Simulation summary

HSE06+SOC run on low-temperature germanium(IV) sulfide in Fdd2, no. 43, positive charge carriers (holes) (remark: The holes are so heavy that they may hop rather than move in bands, which the calculation assumes) finished: peak thermoelectric power factor per relaxation time at 300 K = 10 ×10¹⁰ W/(m K² s), peak thermoelectric power factor per relaxation time at 600 K = 13 ×10¹⁰ W/(m K² s), peak thermoelectric power factor per relaxation time at 900 K = 14 ×10¹⁰ W/(m K² s)
r2SCAN run on BaTeO4 in P21/c finished: high-frequency dielectric constant ε_∞ = 3.19, vibrational part of the static dielectric constant = 6.84, refractive index = 1.79, optical birefringence = 0.086, sub-bandgap reflectance = 0.080, electronic polarizability = 10.3 Å³ per formula unit
r2SCAN run on PbS2 in I4/mcm finished: E_above_hull = 45 meV per atom, energy of cohesion = 3.31 eV atom⁻¹, theoretical density = 6.30 g/cc, DFT+SOC formation energy = -0.318 eV atom⁻¹
r2SCAN run on Nb5Si3 in I4/mcm finished: Nb-projected mean phonon frequency = 187 cm-1, Si-projected mean phonon frequency = 320 cm-1